DFT results

Task: estimate the r2SCAN result for orthorhombic dicalcium silicide.
Answer: electronic part of the relative permittivity at the r²SCAN level 12.65

Q: What does HSE06+D3 give for palladium diphosphide (C2/c, no. 15)?
A: The cell volume per atom is 15.9 Å^3/atom.

Q: What does r2SCAN give for inverse spinel magnesium orthotitanate (Imma, no. 74)?
A: The calculated min. direct gap is 3.16 eV.

Q: What does r2SCAN give for the Li-Ir-Al compound LiIr2Al (Fm-3m, no. 225)?
A: The cell volume per atom is 12.7 Å^3/atom.

Q: What does PBE bands matched to HSE06, with golden-rule ionisation and PBE phonon scattering in an energy-diffusion equation give for 0.6 µm of GaAs, doped to 3e16 cm⁻³?
A: The field at which the hole ionization coefficient β equals 10⁴ cm⁻¹ is 0.296 MV/cm.

Task: estimate the r²SCAN+rVV10 result for the sodium tantalum iridium antimonide Na2TaIrSb2 (P-4m2, no. 115).
Answer: E_f -0.27 eV atom⁻¹

Q: What does VASP (HSE06 single points, Freysoldt) give for lone Ti in Y2O3 at Δμ(O) = −3.3 eV (remark: Fermi level 2 eV below the conduction edge)?
A: The formation energy is 0.643 eV.

Q: What does HSE06 give for the Si-terminated 3C-SiC(111) surface fully covered with Cl, F and H in a 1:1:1 ratio (ε = −2%)?
A: The Eea is 5.36 eV.

Q: What does r²SCAN+D4 give for ThTeO4 (Pbcn, no. 60)?
A: The density is 8.47 g cm⁻³.

Q: What does DD-r²SCANH with spin-orbit coupling give for sodium hexafluoroantimonate (Fm-3m, no. 225)?
A: The energy by which the lowest direct gap exceeds the band gap with the DD-r2SCANH functional is 0.00 eV.

Q: What does r²SCAN+rVV10 give for Na3DyCl6 (C2) (remark: 4f moments left out)?
A: The net magnetic moment μ is 0.00 μB per atom.

Task: estimate the r2SCAN result for the (100) surface of BaNiN (Pnma).
Answer: ionization energy 1.33 eV

Task: estimate the r²SCAN+U result for copper(II) chromate (Cmcm, no. 63).
Answer: density 4.28 g cm⁻³

Task: estimate the HSE06 with PBEsol spin-orbit and vibrational shifts result for Cu2O with 10^17.1 sodium dopant atoms per cubic centimetre, synthesized at 1000 °C with the anion share set to 0.62.
Answer: acceptor ionisation energy 0.145 eV

Q: What does VASP (mBJ) give for 10 µm of 4H-BN, doped to 5e16 cm⁻³ (remark: an upper limit)?
A: The log10 tunnel current at BV is -20 A/cm².

Task: estimate the PBE result for the thallium copper selenide TlCu2Se2 (I4/mmm, no. 139).
Answer: net magnetic moment μ 0.00 μB per atom